Calculated properties

1. SrRh2Zn3 in #63: DFT (r2SCAN) mean Bader basin volume (Sr) 19.6 Å³, mean Bader basin volume (Rh) 21.5 Å³, mean Bader basin volume (Zn) 16.1 Å³
2. Rb2KHoF6 in Fm-3m: DFT (r2SCAN) energy of formation -3.57 eV per atom
3. NaPb2ICl4 in #12: hybrid DFT (HSE06) computed band gap 3.56 eV
4. Ba2HgSn in Fm-3m: DFT (r2SCAN) gap slope with pressure -38.6 meV/GPa, computed gap slope with log volume 1.08 eV, computed least direct gap slope with log volume 1.63 eV, hydrostatic bulk modulus 27.9 GPa
5. Fe4Ni5 in #71: DFT (r2SCAN) nearest neighbours (Fe–Fe) 2.44 Å, nearest neighbours (Fe–Ni) 2.44 Å, nearest neighbours (Ni–Ni) 2.46 Å
6. CuAsTe3 in #36: r2SCAN+rVV10 elastic constant (C11) 75.9 GPa, elastic constant (C12) 41.6 GPa, elastic constant (C13) 33.7 GPa, elastic constant (C22) 83.6 GPa, elastic constant (C23) 41.8 GPa, elastic constant (C33) 72.5 GPa
7. ZnRuCl6 in #12: r2SCAN+rVV10 electron mass within layers 3.7 m_e, electron density of states mass 6.9 m_e, effective density of conduction states at 300 K 4.6e+20 per cm³, distance to the next conduction band of its spin 0.03 eV, hole mass 2.5 m_e, hole mass within layers 1.7 m_e
8. CuZn2GaSe4 in R3m: DFT (r2SCAN) interband ε2 (0.5 eV) 7.7, interband ε2 (0.75 eV) 5.9, interband ε2 (1 eV) 2.2, interband ε2 (1.25 eV) 2.5, interband ε2 (1.5 eV) 4.1, interband ε2 (2 eV) 1.8
9. Fr2CaI2Cl2 in #139: r2SCAN shifted to the HSE06 gap + spin-orbit coupling onset of direct absorption at 1 per μm 4.95 eV, computed onset above band gap 0.10 eV, onset of direct absorption at 10 per μm 5.44 eV, direct absorption at 589 nm 0.00 per μm, efficiency of an ideal solar cell 0.5 μm thick by direct absorption 0.0 %
10. CsNdSnS4 in #11: r2SCAN+rVV10 mean electron mass 0.82 electron masses
11. La2PtSn3 in #8: DFT (r2SCAN) absorption of a small sphere in water (400 to 700 nm) 14 μm²/μm³, absorption of a small sphere in water (700 to 1350 nm) 4.8 μm²/μm³
12. Sr2AcPaSb4 in #10: r2SCAN+rVV10 energy above hull 33 meV/atom, cohesive energy 4.36 eV/atom, density 6.53 g/cm³, formation energy with spin-orbit coupling -1.157 eV/atom
13. Mg3Ga3Sn in #176: DFT (r2SCAN) permittivity at 633 nm (ε1) -39, permittivity at 633 nm (ε2) 32
14. AgUO2(AsO4) in #2: DFT (r2SCAN) electrons per atom (filled shells, Ag 4d) 9.9, band centre from the valence band top (filled shells, Ag 4d) -1.05 eV, electrons per atom (filled shells, U 6d) 1.7, band centre from the valence band top (filled shells, U 6d) -4.09 eV, electrons per atom (filled shells, U 5f) 2.6, band centre from the valence band top (filled shells, U 5f) -2.45 eV
15. EuPdAt4O12 in C2: DFT (r2SCAN) states at the Fermi level 0.32 per eV per atom
16. KIn2PuCl6 in #5: r2SCAN+U energy of formation -1.80 eV per atom
17. Cm2SnI2 in #164: hybrid DFT (HSE06) computed band gap 0.31 eV
18. Sc6BiAs2Se3 in C2/m: DFT (r2SCAN) interband ε2 (3 eV) 9.2, interband ε2 (5 eV) 9.2
19. GaGeSb in P-3m1: r2SCAN+rVV10 electrons per atom (filled shells, Ge 4p) 2.6, band centre from the Fermi level (filled shells, Ge 4p) -3.88 eV, electrons per atom (filled shells, Sb 5s) 1.4, band centre from the Fermi level (filled shells, Sb 5s) -9.72 eV, electrons per atom (filled shells, Sb 5p) 3.3, band centre from the Fermi level (filled shells, Sb 5p) -3.13 eV
20. La2PtGe6 in #12: DFT (r2SCAN) nearest neighbours (Ge–Ge) 2.49 Å, nearest neighbours (Pt–Ge) 2.55 Å, nearest neighbours (La–Ge) 3.13 Å
21. Cd2As3I in #15: r2SCAN+rVV10 distance to the next valence band 0.44 eV
22. Sc2B3C in Pmm2: DFT (r2SCAN) colour CIELAB (L*) 68, colour CIELAB (a*) -1, colour CIELAB (b*) -2, colour CIELAB (C*) 2
23. BiZnO2Cl in #11: r2SCAN shifted to the HSE06 gap + spin-orbit coupling refractive index at 589 nm (at 22° from a) 2.08, refractive index at 589 nm (along b) 2.15, refractive index at 589 nm (at 21° from c) 2.15
24. tapiolite-(Mn) (manganese(II) tantalate): r2SCAN+U shear modulus 88.8 GPa, Young's modulus 231 GPa, Poisson ratio 0.30, density 8.00 g/cm³, hydrostatic bulk modulus 194 GPa, universal anisotropy index 1.3 [expt.: MnTa2O6 (columbite, Pbcn): density 8.02 g/cm³ (X-ray density)]